Ti2VSi3 (space group Amm2), (010) surface, 5.6 Å film by TASK → DOS within ~0.2 eV of EF 0.577 states/eV per atom
Y₂FeGa₆ (space group Fm3̄m, #225) by PBEsol → E_form -0.56 eV atom⁻¹
Sc₄Bi₄TeSe₃ (space group I4mm, #107) by r2SCAN (remark: doubtful: the cell and its end members may not have kept one structure) → ΔE_mix vs. P4/nmm ScBiTe and P4/nmm ScBiSe 14.08 meV per atom
RuIr₃ (space group P4/mmm, #123), neutral iridium vacancy (next to 12 Ir), 32-atom cell by SG4 → DOS within ~0.4 eV of EF 0.924 states/eV per atom
Rh2AuIn (space group P4/mmm) by r2SCAN → DOS within ~0.4 eV of EF 0.828 states/eV per atom
MnTiF₆ (space group Fm3̄m, #225) by MACE-MPA-0 (machine-learned potential) (remark: without LO-TO splitting) → highest phonon wavenumber at q = 0 (without LO–TO splitting) 629 cm^-1
Ag₃AsS₄ (space group Pmn2₁, #31), copper at the arsenic position, 1 in 4 by r2SCAN → substitution energy 1.93 eV
(001)-oriented MoCo₂ surface (space group Cmcm, #63), 8.2 Å film by PBEsol → magnetic moment 0.25 μB/atom